Simulation summary

- tetragonal HfGa₂Al (space group I4̄m2): r2SCAN Hf 5d PDOS at EF (states/eV/Hf atom) 0.55, Ga 4s PDOS at EF (states/eV/Ga atom) 0.017, Ga 4p PDOS at EF (states/eV/Ga atom) 0.13, Al 3p PDOS at EF (states/eV/Al atom) 0.12
- monoclinic La₃Ni₂Si₄ (space group C2/m): r2SCAN La 5d PDOS at EF (states/eV/La atom) 0.61, La 4f PDOS at EF (states/eV/La atom) 0.065, Ni 3d PDOS at EF (states/eV/Ni atom) 0.62, Si 3p PDOS at EF (states/eV/Si atom) 0.37
- orthorhombic ZnPtRh₂O₆ (space group Cmmm): r2SCAN Zn 3d PDOS at EF (states/eV/Zn atom) 0.028, Pt 5d PDOS at EF (states/eV/Pt atom) 0.68, Rh 4d PDOS at EF (states/eV/Rh atom) 1.11, O 2p PDOS at EF (states/eV/O atom) 0.27
- YCo3P2 (space group C2/m): r2SCAN Y 4d PDOS at EF (states/eV/Y atom) 0.22, Co 3d PDOS at EF (states/eV/Co atom) 0.54, P 3p PDOS at EF (states/eV/P atom) 0.12